First-principles data

Within hybrid DFT (HSE06), orthorhombic CaTi2O5 (calcium titanium oxide) [Pmmn, no. 59] is found to have a calculated direct band gap of 4.91 eV, a mass per unit volume of 3.44 g/cm^3 and an energy relative to the most stable decomposition products of 11 meV atom⁻¹.
The (0001) surface of rhombohedral zinc zirconate [R-3, no. 148] was studied in the study of adsorption in HSE06+D4 (starting from r2SCAN's structures), where its F* adsorption energy ΔE_ads (hybrid DFT, HSE06+D4) equals 2.39 eV.
Within r2SCAN+rVV10, orthorhombic Li2Te·2H2O [Cmmm, no. 65] is found to have a shear elastic modulus of 14 GPa and an elastic modulus of 35 GPa.
Within hybrid DFT (HSE06), hexagonal barium zinc orthosilicate [P6_3, no. 173] is found to have a calculated Eg of 5.47 eV.
triclinic Ba2Zr6N9 (barium zirconium nitride) [P-1, no. 2] was studied in DFT (r2SCAN), where its bulk elastic modulus equals 150 GPa.
Within DFT (r2SCAN), tetragonal Mg8Ge3SiO16 [P-4m2, no. 115] is found to have a calculated Eg of 4.44 eV.
Y7InN7 [P4/mmm] was studied in DFT (r2SCAN), where its mass per unit volume equals 5.98 g/cm^3, its energy relative to the most stable decomposition products equals 67 meV atom⁻¹, its cohesion energy equals 6.08 eV/atom and its density of states at the Fermi energy equals 0.06 per eV per atom.
Within B3LYP, Cd2Si2As3P [C2] is found to have a formation energy of -0.21 eV/atom.